Simulation summary

At the TM level, Cu2Si2S3O3 in Pmm2, no. 25 (remark: doubtful: it includes the strain energy of another functional's geometry) shows a mixing enthalpy with respect to Pmma CuSiO3 and Pmma CuSiS3 of 109.7 meV atom⁻¹.